formula & space group & theory & remark & ΔE$_{mix}$ vs. C2/m Mg$_{3}$Al$_{4}$ and C2/m Mg$_{3}$Cd$_{4}$ [meV per atom] \\
\hline
Mg3Al3Cd & Cm & optB86b-vdW & doubtful: it includes the strain energy of another functional's geometry & 13.35 \\